NiPtRu2Ge4 (space group Pm); DFT-PBE; minimum first-shell coordination distance d_min of Ge: 2.409 angstrom; first-shell Ge bond distance (max.): 2.901 angstrom
Si2GeP4 (space group P21/m); DFT (r2SCAN); minimum first-shell coordination distance d_min of Ge: 2.311 angstrom; first-shell Ge bond distance (max.): 2.342 angstrom
Ge8S3Se4Te (space group Pm); rev-vdW-DF2; minimum first-shell coordination distance d_min of Ge: 2.437 angstrom; first-shell Ge bond distance (max.): 2.812 angstrom
PtRuGeSi (space group P21); DFT-PBE; minimum first-shell coordination distance d_min of Ge: 2.563 angstrom; first-shell Ge bond distance (max.): 3.168 angstrom
ZrTi3Si3Ge (space group Pm); DFT-PBE; minimum first-shell coordination distance d_min of Ge: 2.521 angstrom; first-shell Ge bond distance (max.): 2.841 angstrom
Si6Ge3CSn2 (space group Cm); DFT (r2SCAN); minimum first-shell coordination distance d_min of Ge: 2.053 angstrom; first-shell Ge bond distance (max.): 2.429 angstrom
GeSi3O8 (space group C2/m); DFT (r2SCAN); minimum first-shell coordination distance d_min of Ge: 1.855 angstrom; first-shell Ge bond distance (max.): 1.893 angstrom
Ge2Sb2S5 (space group Cm); DFT (r2SCAN); minimum first-shell coordination distance d_min of Ge: 2.375 angstrom; first-shell Ge bond distance (max.): 3.303 angstrom
SnGe5N8 (space group Pm); DFT-PBEsol; minimum first-shell coordination distance d_min of Ge: 1.804 angstrom; first-shell Ge bond distance (max.): 1.894 angstrom
Ni2GeSi (space group P21/m); DFT-PBEsol; minimum first-shell coordination distance d_min of Ge: 2.328 angstrom; first-shell Ge bond distance (max.): 2.772 angstrom
Ni2Pd2GeSi3 (space group Pm); DFT-PBE; minimum first-shell coordination distance d_min of Ge: 2.421 angstrom; first-shell Ge bond distance (max.): 2.699 angstrom
Ni4Pt4GeSi7 (space group Pm); DFT-PBE; minimum first-shell coordination distance d_min of Ge: 2.427 angstrom; first-shell Ge bond distance (max.): 2.710 angstrom
GeSi4C5 (space group Cm); DFT (r2SCAN); minimum first-shell coordination distance d_min of Ge: 1.944 angstrom; first-shell Ge bond distance (max.): 1.964 angstrom
GeSi2O6 (space group C222), +2% equibiaxial strain in (100), other strain components zero; DFT-PBEsol (remark: doubtful); minimum first-shell coordination distance d_min of Ge: 1.762 angstrom; first-shell Ge bond distance (max.): 1.762 angstrom
Ti2SiGe (space group C2/m); DFT-PBEsol; minimum first-shell coordination distance d_min of Ge: 2.665 angstrom; first-shell Ge bond distance (max.): 3.058 angstrom
K2Ge2Se5 (space group P21/m); DFT-PBE; minimum first-shell coordination distance d_min of Ge: 2.303 angstrom; first-shell Ge bond distance (max.): 2.425 angstrom